Computed values

bare aluminum (111) substrate, band of the symmetric C-H stretch of CH3 bonded to N (2 modes per cell) at the reacting site before the step SiMe3* → SiMe2* + Me* (earlier: SiMe3(NMe2) dissociates at its bond to NMe2), 1.1 nm² cell by r²SCAN+rVV10 (remark: such values missed their lab check in r2SCAN+rVV10) → lower end of the band's harmonic frequency range 2965 cm⁻¹, highest harmonic frequency in the band 2970 cm⁻¹
2×2 adatom structure of clean Si(111), band of the umbrella of GeH3 bonded to Si (2 modes per cell) at the reacting site after the step Ge2H6(g) → GeH3* + GeH3* (at an adatom and the nearest rest atom (bare Si and bare Si)), 1.5 nm² cell by r²SCAN+rVV10 (remark: the product may have lower forms) → lower end of the band's harmonic frequency range 759 cm⁻¹, highest harmonic frequency in the band 777 cm⁻¹